Simulation summary

| Formula | Symmetry | System | Functional | Remark | Result |
|---|---|---|---|---|---|
| Cs2Ni3S4 | P63/mmc | N on S's site, site 4e at 0 0 0.15 | hybrid DFT (HSE06) | - | transition level above valence band (0/-1) 1.48 eV; transition level below conduction band (0/-1) 0.90 eV |
| rock-salt SrO | #225 | Fe atom occupying a Sr lattice site | r²SCAN with HSE06 band edges | - | emission width at 300 K (hole capture at charge 0) 0.62 eV |
| In2HfS3 | P21/m | - | r²SCAN + spin-orbit coupling | The undoped crystal's own electrons and holes change the coefficient by 10 μV/K or more up to 10¹⁹ per cm³ at 300 K, up to 10²⁰ at 600 K and up to 10²⁰ at 900 K, and the second set's often at heavier doping and lower temperature too. Those values, of which some even have their sign reversed, hang on the gap, and on giving electrons and holes the same relaxation time. r2SCAN usually makes a gap too narrow. HSE06 gives these bands a gap of 0.11 eV | undoped Seebeck coefficient (300 K) -3 μV/K |
| triclinic AuTlI$_6$ | #2 | - | r²SCAN+rVV10 | - | field gradient Vzz (Au) 9.53 ×10²¹ V/m²; field gradient's asymmetry (Au) 0.43; quadrupole coupling size (Au) 126 MHz; highest NQR line (Au) 65.0 MHz |
| tetragonal In$_2$Pd$_9$Mn | #123 | - | r²SCAN + spin-orbit coupling | - | magnetic anisotropy constant 0.061 MJ/m³; magnetic anisotropy energy 0.071 meV per magnetic atom |
| rhombohedral Cd$_4$RbAs$_3$ | #166 | free holes | r²SCAN + spin-orbit coupling | The undoped crystal's own electrons and holes change the coefficient by 10 μV/K or more up to 10¹⁹ per cm³ at 300 K, up to 10²⁰ at 600 K and up to 10²⁰ at 900 K, and the second set's often at heavier doping and lower temperature too. Those values, of which some even have their sign reversed, hang on the gap, and on giving electrons and holes the same relaxation time. r2SCAN usually makes a gap too narrow | Seebeck coefficient at 300 K (doping 1e+19 per cm³) 25 μV/K |
| hexagonal IrSc$_3$Y$_3$Te$_2$ | #189 | iridium-193 Mössbauer spectra | DFT (r2SCAN) | - | quadrupole splitting (Ir) 2.66 mm/s; field gradient Vzz (Ir) 17.2 ×10²¹ V/m²; field gradient's asymmetry (Ir) 0.00 |
| monoclinic SnMnCu$_2$Se$_2$S$_2$ | #5 | - | DFT (r2SCAN) | - | rms displacement at 298 K (S, a) 0.102 Å; rms displacement at 298 K (S, b) 0.106 Å; rms displacement at 298 K (S, c) 0.107 Å |
| monoclinic IrCo | #12 | iridium-193 Mössbauer spectra | DFT (r2SCAN) | - | quadrupole splitting (Ir) -1.05 mm/s; field gradient Vzz (Ir) -6.52 ×10²¹ V/m²; field gradient's asymmetry (Ir) 0.54 |
| tetragonal InVIr$_2$ | #123 | - | DFT (r2SCAN) | - | field gradient Vzz (Ir) 12.5 ×10²¹ V/m²; field gradient's asymmetry (Ir) 0.22; quadrupole coupling size (Ir) 248 MHz; highest NQR line (Ir) 125 MHz |
| BaAlF6 | Fm-3m | - | hybrid DFT (HSE06) | - | sizes of the largest moments within atomic spheres (F) 0.17 μB |
| Sc10Sn3As3 | P-62m | - | DFT (r2SCAN) | - | best other order less best altermagnet 1.5 meV per magnetic atom |
| Zr2I3Br3 | P-62m | - | r²SCAN+rVV10 shifted to the HSE06 gap | - | refractive index at 589 nm 1.84 |
| Zn2Al2S5 | P21 | - | DFT (r2SCAN) | - | hole polaron mass 2.7 m_e |
| CsRbAs2P | Fmmm | - | r²SCAN+rVV10 shifted to the HSE06 gap | - | refractive index at 589 nm 2.16 |
| tetragonal Cr$_2$BaP$_2$ | #139 | - | DFT (r2SCAN) | - | lowest plasmon 12.64 eV; width of hyperbolic range 0.00 eV |
| monoclinic Sr$_6$ON$_2$F$_3$ | #12 | - | DFT (r2SCAN) | - | energy above hull 75 meV/atom; cohesive energy 4.50 eV/atom |
| hexagonal InAu$_2$La | #194 | - | DFT (r2SCAN) | - | quadrupole coupling size (Au) 13.9 MHz; highest NQR line (Au) 6.95 MHz |
| monoclinic IrLaCaGe$_2$ | #12 | iridium-193 Mössbauer spectra | DFT (r2SCAN) | - | quadrupole splitting (Ir) 2.61 mm/s; field gradient Vzz (Ir) 16.9 ×10²¹ V/m²; field gradient's asymmetry (Ir) 0.02 |
| cubic RhSrNaH$_6$ | #216 | at 300 K | DFT (r2SCAN) | - | frequency below which heat is carried in 100 nm grains (90%) 134 cm-1 |
| orthorhombic InZnZr | #65 | - | DFT (r2SCAN) | - | energy above hull 28 meV/atom |
| triclinic MoIrTe$_4$ | #1 | - | r²SCAN+rVV10 | - | electrons per atom (filled shells, Te 5p) 4.1; band centre from the valence band top (filled shells, Te 5p) -3.64 eV |
| trigonal Ga$_2$Pt$_2$PdLa | #164 | - | DFT (r2SCAN) | - | field gradient Vzz (Pt) 15.4 ×10²¹ V/m²; field gradient's asymmetry (Pt) 0.00 |
| tetragonal Ir$_2$RhMn | #139 | - | r²SCAN + spin-orbit coupling | - | magnetic anisotropy constant -11.0 MJ/m³; magnetic anisotropy energy -3.8 meV per magnetic atom |